crystal, symmetry, theory, computed bandgap [eV]
monoclinic FeRh6Ga intermetallic, "C2/m, no. 12", DFT (r2SCAN), 0.00